Simulation summary

DFT-LDA run on tetragonal ZrIr2In [I4/mmm], (100) slab, 8.6 Å thick film finished: E_vac − EF = 4.45 eV
r²SCAN run on monoclinic PtNiCu6 [C2/m], (010) slab, 5.5 Å thick film finished: E_vac − EF = 4.86 eV